{"formula": "Si2COS", "sg": "Cc", "xc": "MACE-MPA-0 (machine-learned potential)", "enthalpy of formation [eV/atom]": -0.87}
{"formula": "ordered Hg0.8Zn0.2Te", "sg": "Cm, No. 8", "case": "point defect V_{Hg}[0] (site 4 of 4), 30-atom supercell", "xc": "GGA-PBE", "calculated electronic gap between occupied and empty levels [eV]": 0.000}
{"formula": "MgBe2B2O6", "sg": "Pnnm", "xc": "GGA-PBE", "remark": "doubtful: it includes the strain energy of another functional's geometry", "excess enthalpy over a mechanical mixture of Pnnm Mg3B2O6 and Pnnm Be3B2O6 [meV/atom]": 98.43}
{"formula": "ordered Ge0.25Si0.75", "sg": "C2/m, No. 12", "case": "(100) surface plane, hydrogen-terminated film, 12.7 Å thick", "xc": "MACE-MPA-0 (machine-learned potential)", "surface energy referenced to the bulk and molecular H2 [J/m2]": 0.113}
{"formula": "MgPb3I8", "sg": "P2/m, No. 10", "xc": "PBE+D3(BJ)", "unit-cell parameter a [Å]": 6.933, "b-axis length [Å]": 4.407, "c-axis lattice parameter [Å]": 15.64, "volumetric mass density [g cm⁻³]": 5.772, "mean nearest-neighbour distance [Å]": 3.102, "cell angle beta (conventional cell) [degrees]": 90.98}
{"formula": "SiGe", "sg": "P3m1", "case": "Al substituting for Si, 1 in 18", "observed": "Si0.5Ge0.5 (alloy, amorphous): optical gap = 1.43 eV (film, hydrogenated a-Si,Ge:H, about 50 at.% Ge, magnetron sputtered, Tauc plot)", "xc": "rSCAN", "calculated largest eigenvalue gap in the neighborhood of the Fermi level [eV]": 0.505, "calculated electronic gap between occupied and empty levels [eV]": 0.000}
{"formula": "NaNO2", "sg": "Imm2, No. 44", "case": "point defect F_{O}, sublattice concentration 1/16", "xc": "r²SCAN", "total spin moment ms of the cell [μ_B]": 1, "largest local spin magnetic moment μ_spin [μ_B]": 0.489}
{"formula": "orthorhombic FeTe2", "case": "point defect V_{Fe}[0], 24-atom supercell", "xc": "GGA-PBE", "D(E) averaged from about 0.4 eV below to about 0.4 eV above EF [states/eV per atom]": 0.485, "spin polarization P close to the Fermi level [%]": -4.68, "total spin moment ms of the cell [μ_B]": 0.622, "largest local spin magnetic moment μ_spin [μ_B]": 0.125}
{"formula": "Ag5Pb2O6", "sg": "P-31m, No. 162", "case": "point defect As_{Pb}, doped with 25% arsenic", "xc": "r²SCAN+D3(BJ)", "D(E) averaged from about 0.4 eV below to about 0.4 eV above EF [states/eV per atom]": 0.060}
{"formula": "ordered Si0.5Ge0.5C", "sg": "P-4m2, No. 115", "xc": "GGA-PBE", "largest normal-mode wavenumber at the simulation cell's Brillouin-zone center [1/cm]": 776.0, "excess enthalpy over a mechanical mixture of F-43m SiC and F-43m GeC [meV/atom]": 8.605}
{"formula": "Ti2CN", "sg": "R-3m, No. 166", "xc": "optB86b-vdW", "D(E) averaged from about 0.2 eV below to about 0.2 eV above EF [states/eV per atom]": 0.340, "Fermi velocity averaged over the Fermi surface [10⁵ m/s]": 5.836}
{"formula": "TiPtSi", "sg": "Pnma, No. 62", "case": "point defect Pt_{Si}[0], 24-atom supercell", "xc": "GGA-PBEsol", "average nearest-neighbor outward relaxation at the defect site [Å]": 0.034, "largest atomic shift in the host crystal [Å]": 0.207}
{"formula": "B2NP", "sg": "P3m1, No. 156", "case": "point defect V_{P}[0], 36-atom supercell, referenced to the pure elements", "xc": "PET-OMat-S (machine-learned potential)", "defect formation energy [eV]": 2.41}
{"formula": "MgAu2TiGe2", "sg": "R3m, No. 160", "case": "(11-20) surface plane, 6.4 Å slab", "xc": "GGA-PBEsol", "mean nearest-neighbour distance [Å]": 2.566, "film thickness t from the outermost nuclear positions [Å]": 5.268, "minimum interatomic distance [Å]": 2.496}
{"formula": "Li2IrGa", "sg": "F-43m, No. 216", "xc": "r²SCAN", "unit-cell parameter a [Å]": 5.934}
{"formula": "YSc4N5", "sg": "I4/m, No. 87", "case": "(001) surface plane, 6.9 Å slab", "xc": "PET-MAD-S 1.6 (machine-learned potential)", "E_surf [J/m2]": 1.30}